Task: estimate the r²SCAN+U result for BaCo(SeO$_{3}$)$_{2}$ (C2/c).
Answer: elastic constant C$_{44}$ 31.8 GPa, elastic constant C$_{55}$ 16.3 GPa, elastic constant C$_{66}$ 19.4 GPa, elastic constant C$_{15}$ -15.3 GPa, elastic constant C$_{25}$ -12.1 GPa and elastic constant C$_{35}$ -17.6 GPa

Q: What does r2SCAN give for Sr$_{2}$MnGe$_{2}$OS$_{6}$ (P$\bar{4}$2$_{1}$m)?
A: The elastic constant C$_{11}$ is 76.5 GPa, the elastic constant C$_{12}$ is 36.9 GPa, the elastic constant C$_{13}$ is 26.3 GPa, the elastic constant C$_{33}$ is 82.6 GPa, the elastic constant C$_{44}$ is 16.8 GPa and the elastic constant C$_{66}$ is 21.7 GPa.

Q: What does r2SCAN give for La$_{3}$Al$_{4}$Si$_{2}$ (C2/m)?
A: The elastic constant C$_{11}$ is 142 GPa, the elastic constant C$_{12}$ is 42.5 GPa, the elastic constant C$_{13}$ is 27.8 GPa, the elastic constant C$_{22}$ is 170 GPa, the elastic constant C$_{23}$ is 42.9 GPa and the elastic constant C$_{33}$ is 158 GPa.

Q: What does r2SCAN give for Y$_{2}$NiSn$_{3}$ (Cm)?
A: The elastic constant C$_{44}$ is 38.7 GPa, the elastic constant C$_{55}$ is 29.6 GPa, the elastic constant C$_{66}$ is 37.3 GPa, the elastic constant C$_{15}$ is -6.5 GPa, the elastic constant C$_{25}$ is 8.3 GPa and the elastic constant C$_{35}$ is -1.9 GPa.